Mg2HfO4 in C2/m was studied in TPSS, where its calculated smallest direct gap equals 4.043 eV.
Within GGA-PBEsol, BaS in Pm-3m (under 3 GPa pressure) is found to have a calculated smallest direct gap of 1.282 eV. As measured, BaS (phase not stated) at ambient pressure has a smallest direct gap of 3.94 eV (2 K, at X).
In3AlAs2Sb2 in P3m1 was studied in PBEsol0, where its calculated smallest direct gap equals 0.441 eV.
Within OFR2, C6H18N8O6Se2 in P-1 is found to have a calculated smallest direct gap of 2.719 eV.
Pb5ZnSe6 in C2/m (+3% uniaxial strain along [001], other dimensions held) was studied in evGW0@PBEsol, where its calculated smallest direct gap equals 0.957 eV.
BaPtO3 in Cmcm was studied in GGA-PBEsol, where its calculated smallest direct gap equals 0.617 eV.
ordered MgAs0.5P3.5 in P1 (-2% [001] uniaxial strain) was studied in B3LYP, where its calculated smallest direct gap equals 1.738 eV.
Within HSE, MgHg3S4 in R3m (+1.6% biaxial strain in the (0001) plane) is found to have a calculated smallest direct gap of 0.907 eV, a strain energy Es of 4.130 meV per atom and a mean in-plane stress (negative in compression) of 1.642 GPa.